Simulation summary

At the r²SCAN level, a nearest-neighbor C$_{\mathrm{Si}}$–Zn$_{\mathrm{Si}}$ pair in elemental silicon-I (charge -1, Cs but nearly C3v symmetry, local vibrational mode: the 2nd highest of 3) shows a mode kinetic energy fraction on the defect C of 0.80, a fraction of the mode's kinetic energy on a Si atom 1.94 Å from the defect's C atom (larger fraction of 2 such atoms) of 0.09, a fraction of the mode's kinetic energy on a Si atom 1.94 Å from the defect's C atom (smaller fraction of 2 such atoms) of 0.09 and an angular deviation from ⟨110⟩ of the motion of the carbon atom in the defect of 2 degrees.